DFT results

| Compound | Space group | Case | Functional | Remark | Result |
|---|---|---|---|---|---|
| fluorinated wurtzite ZnO(10-10), with 11.9 F per nm² | - | surface O atom (bonded to H and 2 Zn; 1.7 Å below the adsorbate-free surface's top heavy atom) beside reacted HCOOH (split into CHO2 (on Zn) and H (on O)), coverage 0.75 per nm² | PBEsol ΔSCF on r²SCAN+rVV10 geometries | its lab check passed, but had no case like this; the surface is metastable, as it has a lower form; other products may be lower | O 1s binding energy (referenced to the vacuum level of the adsorbate-free surface, calibrated to one measured line) 538.91 eV; O 1s CLS relative to the substrate component 1.71 eV |
| a single Al adatom at a B step (with a triangular microfacet) of Cu(111) | - | - | r²SCAN+rVV10 | the adatom is metastable, as it's lower once it enters or rearranges the surface | shortest distance to an Cu atom at the bottom of the step 2.43 Å; atoms-in-molecules (Bader) charge at the step foot 1.09 e; Hirshfeld spin moment, absolute value, at the step's foot 0.00 μ_B |
| layered hexagonal (held flat) GaN with Ca on 8.33% of the cation sites and Ta on 4.17% of the cation sites | - | stress-free, one quasi-random Ga42Ca4Ta2N48 cell | DFT (r2SCAN) | not checked against measurements | energy relative to the wurtzite phase 382.7 meV per formula unit |
| gaseous Te(NCO)2 | - | - | PBE0-D3(BJ) | - | dipole moment μ 2.61 D; energy of the highest occupied molecular orbital -6.73 eV; calculated ε_LUMO − ε_HOMO 4.30 eV; zero-point energy (ZPE) 68.5 kJ mol⁻¹; S°_298 384 J/(mol K); strongest infrared absorption peak, harmonic wavenumber 2297 cm-1 |
| non-crystalline ZrSiO4 | - | reaction Si-O + H2O → Si-OH + H-O of one molecule with one Si-O bond, at one 1.67 Å bond picked as typical, with the attacked Si bonded to 4 O, and the leaving O to 1 Si and 2 Zr at angles of 126° and 129° to the bond, at the transition state | r²SCAN+rVV10 | a learned potential made the glass; other bonds change too; the attacked bond doesn't fully break | atoms-in-molecules (AIM) charge on the Si undergoing attack 3.21 e; leaving O Bader charge -1.48 e; net Bader charge on the reacting molecule's O -1.35 e; net atomic charge of the transferred H from Bader analysis 0.62 e |
| 5-layer stack of WSe2 in AbA BcB CbC BcB CaC stacking | - | stacking written from the bottom layer up, anion sites capitalized | optB86b-vdW | not checked against measurements | lattice constant (fixed at the monolayer value) 3.297 Å; binding energy per pair of adjacent layers 25.13 meV/Å²; potential step (top vacuum minus bottom vacuum) -101.5 mV; 2D sheet polarization normal to the plane (positive toward the top) -0.899 pC/m |
| helium–lead neutral-atom pair in isolation | - | most stable electronic state found within the spin-unrestricted approach | scalar-relativistic r²SCAN | - | Nα − Nβ at R = 0.35 Å 2; Nα − Nβ at R = 0.4 Å 2; Nα − Nβ at R = 0.45 Å 2; Nα − Nβ at R = 0.5 Å 2; Nα − Nβ at R = 0.6 Å 2; Nα − Nβ at R = 0.7 Å 2 |
| diamond cubic Si | Fd-3m | Ti on Si's site, neutral | HSE06 (partly with r²SCAN force constants) + T-matrix and Boltzmann transport | the same calculation in r2SCAN missed its lab check; from a small supercell, whose images affect the defect strongly | defect concentration for a 10% reduction in lattice thermal conductivity at room temperature 3.5e+18 cm^-3; defect concentration for a 50% reduction in lattice thermal conductivity at room temperature 7.3e+19 cm^-3 |
| the gas-phase reaction HfCpEt3 → HfCpEt2 + Et | - | - | r²SCAN-D4//PBE0-D3(BJ) | not checked against measurements | DH_298 (bond dissociation enthalpy) 279.3 kJ mol⁻¹ |
| dissociation step *Co(CH2CHCH2)(CO) → *Co(CH2CHCH2) + *CO on the (110) facet of CoAl terminated by both Al and Co | - | - | harmonic transition-state theory on optB88-vdW//rev-vdW-DF2 | the same calculation in rev-vdW-DF2 missed its lab check on barriers; the program warned about an electronic state | base-10 logarithm of the forward reaction rate constant in s⁻¹ at 200 °C 10.5; base-10 logarithm of the forward reaction rate constant in s⁻¹ at 300 °C 11.0; base-10 logarithm of the forward reaction rate constant in s⁻¹ at 400 °C 11.4; log10 of the site-normalized backward rate constant in s⁻¹ at unit coverages, 300 °C 5.3 |
| model native oxide of W: a-WO3, 4.1 OH nm⁻² | - | MoO2Cl2 adsorbed on a full inhibitor layer of (dimethylamino)trimethylsilane (bound by SiMe3(NMe2) + H* → SiC3H9* + C2H7N; 2.7 per nm²), less one molecule per cell,, in-plane cell area 1.46 nm² | HSE06-D3(BJ)//r²SCAN+rVV10 | not checked against measurements; one patch of a glass that a learned potential made | molecular adsorption energy, E(surface + molecule) − E(surface) − E(molecule) -0.89 eV |
| the gas-phase dissociative electron attachment e⁻ + RhF(CO)3 → Rh(CO)3⁻ + F | - | - | B2GP-PLYP-D3(BJ)//ωB97X-D3(BJ) | not checked against measurements | 0 K thermochemical threshold energy 1.49 eV |